First-principles data

monoclinic RbPbH2 [C2]
functional: hybrid DFT (HSE06)
remark: without LO-TO splitting
highest optical phonon frequency at Γ: 1410 cm⁻¹

rhombohedral Ge4SnSe3Te2 [R3m]
functional: PET-OMAD-S (machine-learned potential)
remark: without LO-TO splitting
highest optical phonon frequency at Γ: 187 cm⁻¹

Nb3As [Pm-3n]
functional: BEEF-vdW
remark: without LO-TO splitting
highest optical phonon frequency at Γ: 263 cm⁻¹

cubic diamond (carbon)
functional: HISS
remark: without LO-TO splitting
highest optical phonon frequency at Γ: 1430 cm⁻¹
measured: highest zone-centre phonon = 1332 cm⁻¹ (diamond, single crystal, Raman)